HSE06 gives Ga on Al's site next to N on O's site in α-Al2O3 [R-3c] (charge +2, spin 1/2, about C1 symmetry, nucleus: Al with 6 O at 1.84 to 2.04 Å, 2.88 Å from the atom with the most spin) (remark: the isotropic part lacks core polarization) a ²⁷Al Fermi contact coupling A$_{iso}$ of 14.3 MHz and an axial part b of the aluminum-27 hyperfine interaction (A∥ = A$_{iso}$ + 2b) of 2.16 MHz.
LAK ΔSCF on r2SCAN geometries predicts that a Zn atom (neighbours O at 1.91, 1.95 and 2.07 Å; H at 1.65 Å; nearest metal Zn at 2.72 Å; 1.65 Å from the defect) at an O vacancy with one H 2.8 Å away (charge -1; as H on metal; the missing O was bonded to 2 In, 1 Ga and 1 Zn; the metals nearest to the vacant site are In at 1.5 Å, In at 2.1 Å, Zn at 2.2 Å, Ga at 2.2 Å and Ga at 3.4 Å) in In-Ga-Zn oxide (amorphous, 3:1:2 metal atomic ratio) (remark: not checked against measurements; a learned potential made the glass; metals trap two of the electrons, and in HSE06 such forms are almost never as stable as charge +1; without the cell's charged background, about 0.2 eV higher per unit of positive charge) has a ΔBE(Zn 2p) relative to the Zn mean in the defect-free film of -0.48 eV.
RPBE//r2SCAN+rVV10 gives the reaction ZrI3* + F* + HI(g) → ZrI4* + HF(g) at a top Zr atom (originally bonded to 6 F; already out on the surface, 6.4 Å from its lattice site) on fluorinated monoclinic ZrO2(-111), with 18.0 F per nm² (in a rebuilt form of the surface, 1.33 nm² cell) (remark: not checked against measurements; a state may be metastable; includes a rearrangement of the surface; the surface has many rebuilt forms, and lower ones may exist; the surface is metastable, as it has a lower form) a ΔE$_{uptake}$ of the ligand of 0.82 eV.
HSE06 gives a Lu$_\text{Hf}$ center in monoclinic HfO$_{2}$ (charge +1, spin 1, about C1 symmetry, nucleus: Lu with 7 O at 2.15 to 2.35 Å, part of the defect, 2.35 Å from the atom with the most spin) (remark: a lower, rearranged state exists) a spin density integrated over the atom's Voronoi cell of -0.002 electrons, a local s-channel spin population (PAW-sphere projection) of -0.002 electrons, an integrated p spin density inside the atomic PAW sphere of -0.001 electrons, a N$_{d}$↑ − N$_{d}$↓ in the atom's PAW sphere of -0.010 electrons and a f-projected spin magnetization within the atom's PAW sphere of 0.009 electrons.
RPBE ΔSCF on r2SCAN+rVV10 geometries gives a surface Ta atom (bonded to 5 N, and to N of the adsorbate; 0.5 Å below the adsorbate-free surface's top heavy atom; one of 3 alike) beside intact adsorbed ZrCp(NMe2)3 on bare cubic TaN(100), distorted (coverage 0.65 per nm²) (remark: its lab check passed, but had no case like this; the thin slab distorts; the surface is metastable, as it has a lower form; the slab is probably too thin, so it may be 0.4 eV off; its calibration, in a metal, may not carry over) a binding energy of the Ta 4f7/2 photoemission line (zero at the Fermi level, calibrated using one measured line) of 23.79 eV.
PBEsol ΔSCF on r2SCAN geometries predicts that the Y$_\text{Ca}$–O$_\text{F}$ pair in CaF$_{2}$ [Fm$\bar{3}$m] (charge 0, atom: O with 1 Y at 2.09 Å and 3 Ca at 2.30 Å, part of the defect) (remark: such values missed their lab check) has an O 1s binding energy minus that of oxygen substituting for fluorine in charge state -1 of 1.25 eV.
PBEsol predicts that polar Pca2₁ HfO$_{2}$ with cation-site fractions of 6.25% Y and 6.25% Nb (film orientation (001), biaxial strain -2%, one Hf$_{28}$Y$_{2}$Nb$_{2}$O$_{64}$ SQS, switching path: uniform, via Pbcm, oxygen through the cation planes) (remark: the same calculation in r2SCAN+rVV10 missed its lab check; real films switch at far lower fields) has an intrinsic E$_{c}$ from the steepest slope of the path (forward) of 21.1 MV/cm and an intrinsic switching field from the maximum slope of the energy path, backward of 21.5 MV/cm.
rev-vdW-DF2 gives the reaction Rh(C2H4)2(Cp)* → Rh(C2H4)(Cp)* + C2H4* on Rh(111) precovered with 12.7 H per nm² (1.57 nm² cell) (remark: this method missed its lab check on clean surfaces' barriers; any barrier to entering the layer is left out; only an estimate, as no saddle converged) a transition-state energy relative to the gas-phase reactant of 0.15 eV.
r²SCAN predicts that a Ge dangling bond bonded to two Si atoms and one Ge atom near the interface between SiO$_{2}$ and fully relaxed Si$_{0.5}$Ge$_{0.5}$(001) (0.5 Å into the Si0.5Ge0.5 from interface 2, total charge +1, reaction: Ge-H + H in a bond of the channel → bare Ge + H2) (remark: one path at one site in one model; the reactants have a lower arrangement; the same calculation in HSE06 missed its lab check) has an E$_{TS}$ − E$_{IS}$ of 0.92 eV and an energy of reaction (final minus initial state) of 0.05 eV.
rev-vdW-DF2 + harmonic transition-state theory predicts that out-diffusion of B at the tetragonal WSi$_{2}$(112) surface with Si termination (B areal density 1.2 nm⁻², from the energetically preferred site 2.15–4.3 Å below the surface to that in the top 2.15 Å) (remark: not checked against measurements; a lower route may have been missed; the saddle leads to a state with a displaced host atom) has a log10 of the rate coefficient in 1/s at 200 °C of 3.0, a log10 of the rate coefficient in 1/s at 300 °C of 4.8 and a log10 of the rate coefficient in 1/s at 400 °C of 6.0.
PBEsol on HSE06 geometries predicts that a Rh$_\text{Ga}$ center in alpha-GaN (charge +1, spin 1/2, about C1 symmetry, nucleus: Ga with 4 N at 1.93 to 1.99 Å, 3.24 Å from the atom with the most spin) has a nuclear quadrupole coupling constant (NQCC) of gallium-69 of 13.4 MHz and a spin density integrated over the atom's Voronoi cell of 0.007 electrons.
r2SCAN+rVV10 gives the reaction HF(g) → HF(surface, split or whole) on rearranged bare monoclinic ZrO$_{2}$(001) after adsorption of 11.2 HF/nm² (surface area of 1.07 nm² per cell) (remark: not checked against measurements; a rebuilt layer, which a real surface needn't reach) a mean energy change of the reaction on going from zero to this coverage of -1.79 eV and a mean reaction energy between 8.4 nm⁻² and this coverage of -1.39 eV.
LAK on r2SCAN geometries predicts that a Ga atom (bonded to 4 O; 3.33 Å from the defect) at an O vacancy holding two H (charge 0; as two H on metals; the missing O was bonded to 3 Ga; nearest metals Ga at 1.8 Å, Ga at 1.9 Å, Ga at 2.0 Å, Ga at 2.8 Å and Ga at 3.2 Å) in Ga$_{2}$O$_{3}$ in the amorphous state (remark: such values missed their lab check; a learned potential made the glass) has a gallium-71 quadrupolar coupling C_Q of -14.7 MHz.
r2SCAN+rVV10 predicts that the etch step *Al + *NH + HCl(g) + H2O(g) → *Al-Cl + *NH-H + H2O(g) (HCl splitting its H-Cl bond over Al and NH, with H2O as the proton's relay) on AlN(10-10), with one NH2 on each top Al and one H on each top N (0.93 nm² cell) (remark: not checked against measurements) has an overall reaction energy (isolated reactants to isolated products) of 1.54 eV.
r2SCAN ΔSCF on r2SCAN+rVV10 geometries predicts that a surface Ti atom (bonded to 5 O, and to F of the adsorbate; 0.8 Å below the adsorbate-free surface's top heavy atom; one of 2 alike) beside intact adsorbed hexafluorobutadiene on TiO$_{2}$(101) (anatase, clean surface) (at a coverage of 0.86/nm²) (remark: its lab check passed, but had no case like this; at best metastable, as a reacted form is lower; less sure, as electrons probably drifted into a level that the hole pulls down; less sure for a transition metal in a compound) has a titanium 2p3/2 core-electron binding energy shift (ΔCEBE) from the same level in the substrate of -0.09 eV and a final-state component of the Ti 2p3/2 CLS (referenced to the substrate line) of 0.22 eV.
DD-PBE0 predicts that chlorine substituting for oxygen in amorphous indium gallium zinc oxide (In:Ga:Zn = 2:1:2) (O site with bonds of 1.88 Å to Zn, 2.07 Å to Ga, and 2.16 and 2.34 Å to In before substitution) (remark: a learned potential made the glass; not checked against measurements; one site in one model; one of its charges may have a lower form; includes a lasting rearrangement of the glass) has a transition level ε(+/-) measured down from the CBM of -0.29 eV.